Calculated properties

Br$_{6}$SnZn, nanosheet, +2% biaxial strain in its plane / PW91 / ionisation energy 7.3 eV
Cd$_{2}$Mg$_{2}$O$_{3}$S in P4/mmm / MACE-MPA-0 (machine-learned potential) / modulus of rigidity (Hill average) 49.79 GPa / VRH Young's modulus 129.6 GPa / elastic constant C$_{11}$ 193.2 GPa / elastic constant C$_{12}$ 65.41 GPa / elastic constant C$_{13}$ 75.05 GPa / elastic constant C$_{33}$ 160.4 GPa
CsW2O6 in Fd-3m, +2% biaxial strain in the (001) plane / MACE-MPA-0 (machine-learned potential) / strain energy 7.639 meV/atom / average in-plane normal stress (+ tensile, − compressive) 3.694 GPa
InAl3P4 in Pm, at 0.5 GPa / HSE06@PBE / calculated E$_{g}$ (direct) 2.472 eV
MoO$_{9}$W$_{2}$ in P$\bar{3}$m1, -0.8% uniaxial strain along [0001] / PBEsol / strain energy 0.518 meV/atom / axial stress under uniaxial loading (tensile positive) -1.464 GPa
Mg2SeTe in Pmn21 / PBEsol / density 3.589 g/cm3 / avg. NN distance r$_{NN}$ 2.625 angstrom / a-axis length 4.377 angstrom / unit-cell edge length b 7.637 angstrom / c lattice constant 7.063 angstrom / mean Mg-site bond distance (CN = 4) 2.682 angstrom
Li2Fe2PAs in P4mm / r²SCAN / calculated bandgap 0.0 eV
Li2FeNiO4 in I-4m2, -1.6% biaxial strain in the (110) plane / vdW-DF-cx / magnetic moment 0.4 μ_B/atom